Simulation summary

CoNi₅In₂ in I4/mmm, #139 / optB88-vdW / total magnetic moment per atom 0.3 μ_B/atom